Calculated properties

With HSE06 on r²SCAN geometries, we obtain for an O atom (bonded to 3 In; to 3 In and 1 Zn without the defect; 3.71 Å from the defect) at an O vacancy holding one H (charge +1; as H on metal; the missing O was bonded to 1 In and 2 Zn; nearest metals Zn at 1.8 Å, Zn at 1.9 Å, In at 2.0 Å, In at 3.2 Å and In at 3.7 Å) in indium zinc oxide (amorphous, 5 In per 1 Zn) (remark: such values missed their lab check; a learned potential made the glass) an electric quadrupole coupling constant C_Q of the O-17 nucleus of 5.81 MHz.
With DFT-r2SCAN, we obtain for an O atom (bonded to 2 In and 2 Zn at 2.00 to 2.22 Å) (the higher in coupling of 2 such) in indium zinc oxide (amorphous, 1 In per 2 Zn) (pristine, quenched model 7) (remark: such values missed their lab check; a learned potential made the glass) an electric quadrupole coupling constant C_Q of the O-17 nucleus of 2.63 MHz and an asymmetry η<sub>Q</sub> of the quadrupole coupling tensor of 0.70.
Calculations on an O atom (neighbours Ga at 1.88 Å (which has 4 O), In at 2.07 Å (5 O), In at 2.12 Å (5 O); 2.76 Å from the defect) at an O vacancy with one H 4.1 Å away (charge +1; as H on metal; the missing O was bonded to 2 Ga and 1 Zn; the metals nearest to the vacant site are Zn at 2.0 Å, Ga at 2.5 Å, Ga at 3.3 Å, In at 3.6 Å and In at 3.7 Å) in low-density a-InGaZnO<sub>4</sub> (ρ = 4.75 g/cm³) with HSE06 on r²SCAN geometries (remark: such values missed their lab check; a learned potential made the glass; includes a lasting rearrangement of the glass) yield an electric quadrupole coupling constant C_Q of the O-17 nucleus of 5.70 MHz and an asymmetry η<sub>Q</sub> of the quadrupole coupling tensor of 0.44.
With DFT-r2SCAN, we obtain for an O atom (bonded to 2 In and 1 Ga at 1.84 to 2.30 Å) in amorphous In-Ga oxide (In:Ga = 1:2) (defect-free, quenched sample 4) (remark: such values missed their lab check; a learned potential made the glass) an electric quadrupole coupling constant C_Q of the O-17 nucleus of -3.95 MHz and an asymmetry η<sub>Q</sub> of the quadrupole coupling tensor of 0.84.
With LAK on r²SCAN geometries, we obtain for an O atom (bonded to 2 Ga and 1 Zn; 3.76 Å from the defect) at an O vacancy holding two H (charge 0; as two H on metals; the missing O was bonded to 3 In and 1 Zn; nearest metals In at 2.0 Å, In at 2.1 Å, Zn at 2.5 Å, In at 2.6 Å and Zn at 3.2 Å) in In-Ga-Zn oxide (amorphous, 2:1:3 metal atomic ratio) (remark: such values missed their lab check; a learned potential made the glass) an electric quadrupole coupling constant C_Q of the O-17 nucleus of 3.99 MHz.
With HSE06 on r²SCAN geometries, we obtain for an O atom (bonded to 4 In at 2.12 to 2.49 Å) in In-Ga-Zn oxide (amorphous, 10:1:1 metal atomic ratio) (pristine, quenched model 6) (remark: such values missed their lab check; a learned potential made the glass) an electric quadrupole coupling constant C_Q of the O-17 nucleus of -3.48 MHz.
Calculations on an O atom (bonded to 3 Ga; 3.48 Å from the defect) at an O vacancy with two H 3.4 and 5.8 Å away (charge +2; as one H on metal and a hydroxyl; the missing O was bonded to 2 Ga and 1 Zn; the metals nearest to the vacant site are Ga at 1.7 Å, Ga at 2.0 Å, Zn at 2.2 Å, Ga at 3.3 Å and Zn at 3.4 Å) in gallium zinc oxide (amorphous, 2 Ga per 1 Zn) with DFT-r2SCAN (remark: such values missed their lab check; a learned potential made the glass; includes a lasting rearrangement of the glass) yield an electric quadrupole coupling constant C_Q of the O-17 nucleus of 4.99 MHz and an asymmetry η<sub>Q</sub> of the quadrupole coupling tensor of 0.49.
Calculations on an O atom (bonded to 1 Ga and 2 Zn; 3.63 Å from the defect) at an O vacancy holding one H (charge +1; as H on metal; the missing O was bonded to 1 Ga and 3 Zn; nearest metals Ga at 1.7 Å, Zn at 2.0 Å, Zn at 2.3 Å, Zn at 2.4 Å and Zn at 3.4 Å) in gallium zinc oxide (amorphous, 1 Ga per 5 Zn) with LAK on r²SCAN geometries (remark: such values missed their lab check; a learned potential made the glass) yield an electric quadrupole coupling constant C_Q of the O-17 nucleus of 4.71 MHz.
Calculations on an O atom (bonded to 2 In, 1 Ga and 1 Zn; 3.61 Å from the defect) at an O vacancy (charge +2; the missing O was bonded to 1 In, 1 Ga and 1 Zn; nearest metals Zn at 2.4 Å, Ga at 2.8 Å, In at 2.9 Å, Ga at 3.1 Å and Ga at 3.2 Å) in In-Ga-Zn oxide (amorphous, 1:2:1 metal atomic ratio) with DFT-r2SCAN (remark: such values missed their lab check; a learned potential made the glass) yield an electric quadrupole coupling constant C_Q of the O-17 nucleus of 5.57 MHz and an asymmetry η<sub>Q</sub> of the quadrupole coupling tensor of 0.28.
Calculations on an O atom (bonded to 2 Ga and 1 Zn; 2.93 Å from the defect) at an O vacancy (charge 0; the missing O was bonded to 2 Ga and 1 Zn; nearest metals Ga at 1.2 Å, Ga at 1.7 Å, Zn at 2.7 Å, Ga at 3.1 Å and Zn at 3.3 Å) in gallium zinc oxide (amorphous, 1 Ga per 1 Zn) with HSE06 on r²SCAN geometries (remark: such values missed their lab check; a learned potential made the glass; the sign means little, as η is near 1) yield an electric quadrupole coupling constant C_Q of the O-17 nucleus of -4.71 MHz.
Calculations on an O atom (bonded to 2 In and 2 Zn at 1.97 to 2.15 Å) in In-Ga-Zn oxide (amorphous, 5:1:3 metal atomic ratio) (pristine, quenched model 6) with HSE06 on r²SCAN geometries (remark: such values missed their lab check; a learned potential made the glass) yield an electric quadrupole coupling constant C_Q of the O-17 nucleus of 3.82 MHz.
Calculations on an O atom (of a hydroxyl; neighbours Ga at 1.95 Å (which has 4 O), Zn at 2.00 Å (5 O), Zn at 2.22 Å (4 O); H at 1.003 Å; 1.0 Å from the defect) at interstitial H (charge +1; as a hydroxyl; nearest metals Ga at 2.3 Å, Zn at 2.4 Å, Zn at 2.5 Å, Zn at 2.7 Å and Ga at 2.9 Å) in In-Ga-Zn oxide (amorphous, 1:3:2 metal atomic ratio) with LAK on r²SCAN geometries (remark: such values missed their lab check; a learned potential made the glass; includes a lasting rearrangement of the glass; the sign means little, as η is near 1) yield an electric quadrupole coupling constant C_Q of the O-17 nucleus of -3.77 MHz and an asymmetry η<sub>Q</sub> of the quadrupole coupling tensor of 0.78.
With LAK on r²SCAN geometries, we obtain for an O atom (bonded to 3 Ga; 2.88 Å from the defect) at an O vacancy holding one H (charge +1; as H on metal; the missing O was bonded to 3 Ga; nearest metals Ga at 2.0 Å, Ga at 2.0 Å, Ga at 2.2 Å, Ga at 3.1 Å and Ga at 3.3 Å) in amorphous Ga2O3 (remark: such values missed their lab check; a learned potential made the glass) an electric quadrupole coupling constant C_Q of the O-17 nucleus of 4.38 MHz.
With HSE06 on r²SCAN geometries, we obtain for an O atom (bonded to 1 In, 2 Ga and 1 Zn at 1.88 to 2.29 Å) in In-Ga-Zn oxide (amorphous, 1:4:1 metal atomic ratio) (pristine, quenched model 5) (remark: such values missed their lab check; a learned potential made the glass) an electric quadrupole coupling constant C_Q of the O-17 nucleus of -4.26 MHz.
With HSE06 on r²SCAN geometries, we obtain for an O atom (bonded to 4 In at 2.20 to 2.38 Å) in In<sub>2</sub>O<sub>3</sub> with an amorphous structure (pristine, quenched model 6) (remark: such values missed their lab check; a learned potential made the glass) an electric quadrupole coupling constant C_Q of the O-17 nucleus of -2.03 MHz.
With DFT-r2SCAN, we obtain for an O atom (bonded to 2 In and 2 Zn; 3.72 Å from the defect) at an O vacancy (charge +2; the missing O was bonded to 2 In and 1 Ga; nearest metals Ga at 1.8 Å, In at 2.4 Å, In at 2.6 Å, Zn at 3.2 Å and In at 3.5 Å) in In-Ga-Zn oxide (amorphous, 5:1:6 metal atomic ratio) (remark: such values missed their lab check; a learned potential made the glass) an electric quadrupole coupling constant C_Q of the O-17 nucleus of 4.50 MHz and an asymmetry η<sub>Q</sub> of the quadrupole coupling tensor of 0.21.
With DFT-r2SCAN, we obtain for an O atom (bonded to 3 In and 1 Zn; 3.07 Å from the defect) at an O vacancy (charge +2; the missing O was bonded to 3 In; nearest metals In at 2.1 Å, In at 2.5 Å, In at 2.8 Å, Zn at 3.0 Å and Zn at 3.3 Å) in indium zinc oxide (amorphous, 2 In per 1 Zn) (remark: such values missed their lab check; a learned potential made the glass; includes a lasting rearrangement of the glass) an electric quadrupole coupling constant C_Q of the O-17 nucleus of 5.04 MHz and an asymmetry η<sub>Q</sub> of the quadrupole coupling tensor of 0.30.
With DFT-r2SCAN, we obtain for an O atom (bonded to 4 In; 3.61 Å from the defect) at an O vacancy (charge +2; the missing O was bonded to 4 In; nearest metals In at 2.2 Å, In at 2.5 Å, In at 2.6 Å, In at 2.7 Å and In at 3.1 Å) in In-Ga-Zn oxide (amorphous, 3:1:1 metal atomic ratio) (remark: such values missed their lab check; a learned potential made the glass) an electric quadrupole coupling constant C_Q of the O-17 nucleus of -4.14 MHz and an asymmetry η<sub>Q</sub> of the quadrupole coupling tensor of 0.52.
With HSE06 on r²SCAN geometries, we obtain for an O atom (bonded to 3 Ga at 1.81 to 1.95 Å) in indium gallium oxide (amorphous, 1 In per 5 Ga) (pristine, quenched model 3) (remark: such values missed their lab check; a learned potential made the glass) an electric quadrupole coupling constant C_Q of the O-17 nucleus of 5.99 MHz.
With LAK on r²SCAN geometries, we obtain for an O atom (bonded to 3 Ga; 2.89 Å from the defect) (the higher in coupling of 2 such) at interstitial H (charge -1; as a hydroxyl; nearest metals Ga at 2.3 Å, Zn at 2.4 Å, Ga at 2.6 Å, Ga at 3.1 Å and Zn at 3.2 Å) in gallium zinc oxide (amorphous, 5 Ga per 1 Zn) (remark: such values missed their lab check; a learned potential made the glass; metals trap two of the electrons) an electric quadrupole coupling constant C_Q of the O-17 nucleus of 5.38 MHz.
With DFT-r2SCAN, we obtain for an O atom (bonded to 2 In and 1 Ga; to 2 In and 2 Ga without the defect; 3.10 Å from the defect) at an O vacancy holding one H (charge -1; as H on metal; the missing O was bonded to 2 In, 1 Ga and 1 Zn; nearest metals Ga at 1.6 Å, In at 2.1 Å, In at 2.2 Å, Zn at 2.9 Å and Zn at 3.0 Å) in In-Ga-Zn oxide (amorphous, 3:2:1 metal atomic ratio) (remark: such values missed their lab check; a learned potential made the glass; it may ionize in a larger cell; metals trap two of the electrons, and in HSE06 such forms are almost never as stable as charge +1) an electric quadrupole coupling constant C_Q of the O-17 nucleus of 5.54 MHz and an asymmetry η<sub>Q</sub> of the quadrupole coupling tensor of 0.36.
Calculations on an O atom (bonded to 1 In and 2 Ga; 3.24 Å from the defect) at interstitial H (charge -1; as a hydroxyl; nearest metals Ga at 2.5 Å, In at 2.6 Å, In at 2.7 Å, In at 3.0 Å and In at 3.2 Å) in amorphous In-Ga-Zn oxide (In:Ga:Zn = 2:3:1) with DFT-r2SCAN (remark: such values missed their lab check; a learned potential made the glass; it may ionize in a larger cell; metals trap two of the electrons, and in HSE06 such forms are almost never as stable as charge +1) yield an electric quadrupole coupling constant C_Q of the O-17 nucleus of 4.93 MHz and an asymmetry η<sub>Q</sub> of the quadrupole coupling tensor of 0.48.
Calculations on an O atom (bonded to 4 Zn; 3.11 Å from the defect) at an O vacancy holding one H (charge -1; as H on metal; the missing O was bonded to 1 Ga and 3 Zn; nearest metals Zn at 1.8 Å, Zn at 1.9 Å, Ga at 2.3 Å, Zn at 2.4 Å and Zn at 3.3 Å) in amorphous Ga-Zn oxide (Ga:Zn = 1:2) with LAK on r²SCAN geometries (remark: such values missed their lab check; a learned potential made the glass; metals trap two of the electrons, and in HSE06 such forms are almost never as stable as charge +1; includes a lasting rearrangement of the glass) yield an electric quadrupole coupling constant C_Q of the O-17 nucleus of 2.73 MHz.
With DFT-r2SCAN, we obtain for an O atom (bonded to 1 In and 2 Ga; 3.93 Å from the defect) at an O vacancy holding one H (charge +1; as H on metal; the missing O was bonded to 1 In and 2 Ga; nearest metals Ga at 1.9 Å, In at 2.2 Å, Ga at 2.4 Å, Ga at 2.9 Å and Ga at 3.5 Å) in amorphous In-Ga oxide (In:Ga = 1:1) (remark: such values missed their lab check; a learned potential made the glass) an electric quadrupole coupling constant C_Q of the O-17 nucleus of 5.63 MHz and an asymmetry η<sub>Q</sub> of the quadrupole coupling tensor of 0.35.
Calculations on an O atom (bonded to 2 In, 1 Ga and 1 Zn; 3.12 Å from the defect) at an O vacancy (charge +2; the missing O was bonded to 3 In and 1 Ga; nearest metals Ga at 2.3 Å, In at 2.6 Å, In at 2.6 Å, In at 2.6 Å and Zn at 2.7 Å) in amorphous In-Ga-Zn oxide (In:Ga:Zn = 4:1:1) with DFT-r2SCAN (remark: such values missed their lab check; a learned potential made the glass) yield an electric quadrupole coupling constant C_Q of the O-17 nucleus of -2.36 MHz and an asymmetry η<sub>Q</sub> of the quadrupole coupling tensor of 0.74.
Calculations on an O atom (bonded to 2 In and 1 Ga; 3.44 Å from the defect) at an O vacancy holding one H (charge +1; as H on metal; the missing O was bonded to 4 In; nearest metals In at 2.2 Å, In at 2.2 Å, In at 2.5 Å, In at 2.6 Å and Ga at 3.6 Å) in indium gallium oxide (amorphous, 2 In per 1 Ga) with LAK on r²SCAN geometries (remark: such values missed their lab check; a learned potential made the glass) yield an electric quadrupole coupling constant C_Q of the O-17 nucleus of 3.94 MHz.
With DFT-r2SCAN, we obtain for an O atom (neighbours Ga at 1.85 Å (which has 4 O), Zn at 1.91 Å (4 O), In at 2.23 Å (5 O), In at 2.24 Å (6 O); 3.13 Å from the defect) at an O vacancy (charge +2; the missing O was bonded to 1 In and 2 Ga; nearest metals Ga at 1.7 Å, Ga at 2.2 Å, In at 2.3 Å, Zn at 3.1 Å and In at 3.3 Å) in In-Ga-Zn oxide (amorphous, 2:1:1 metal atomic ratio) (remark: such values missed their lab check; a learned potential made the glass; includes a lasting rearrangement of the glass; the sign means little, as η is near 1) an electric quadrupole coupling constant C_Q of the O-17 nucleus of 0.95 MHz and an asymmetry η<sub>Q</sub> of the quadrupole coupling tensor of 0.93.
Calculations on an O atom (bonded to 3 In; 3.11 Å from the defect) at an O vacancy with one H 2.8 Å away (charge -1; as H on metal; the missing O was bonded to 3 In; the metals nearest to the vacant site are In at 1.9 Å, In at 2.0 Å, In at 2.5 Å, In at 3.1 Å and In at 3.2 Å) in In-Ga-Zn oxide (amorphous, 4:2:3 metal atomic ratio) with HSE06 on r²SCAN geometries (remark: such values missed their lab check; a learned potential made the glass; metals trap two of the electrons, and in HSE06 such forms are almost never as stable as charge +1) yield an electric quadrupole coupling constant C_Q of the O-17 nucleus of 5.76 MHz.
Calculations on an O atom (bonded to 4 Zn at 1.93 to 2.09 Å) in amorphous In-Zn oxide (In:Zn = 1:5) (defect-free, quenched sample 5) with HSE06 on r²SCAN geometries (remark: such values missed their lab check; a learned potential made the glass) yield an electric quadrupole coupling constant C_Q of the O-17 nucleus of -2.60 MHz.
Calculations on an O atom (bonded to 4 Zn at 1.97 to 2.07 Å) in In-Ga-Zn oxide (amorphous, 1:3:6 metal atomic ratio) (pristine, quenched model 7) with HSE06 on r²SCAN geometries (remark: such values missed their lab check; a learned potential made the glass) yield an electric quadrupole coupling constant C_Q of the O-17 nucleus of 2.05 MHz.